CaNi<sub>2</sub>GeN [Cmcm]
functional: r²SCAN
site-projected magnetic moment of Ni: 0.24 μB
site-projected magnetic moment of N: 0.21 μB

Na2BaSr2Sn2 [R-3m]
functional: r²SCAN
Na–Sn nearest-neighbor distance: 3.20 Å
Sr–Sn nearest-neighbor distance: 3.48 Å
Na–Ba nearest-neighbor distance: 3.75 Å

Nb3CoN [Cmcm]
functional: r²SCAN
largest local spin moment inside an integration sphere: 1.46 μB

barium rhodium germanide (BaRh<sub>3</sub>Ge<sub>6</sub>) [Cmcm]
functional: r²SCAN
interband contribution to ε<sub>2</sub> at 3 eV: 15
interband contribution to ε<sub>2</sub> at 5 eV: 11